Cs2LiBiBr6 (space group No. 225), uniaxially strained by +1% along [111] by GGA-PBEsol → atomic volume 34 Å³/atom
LaScBiAlO6 (space group No. 146), uniaxially strained by -2.4% along [1-100] by GGA-PBE → atomic volume 13 Å³/atom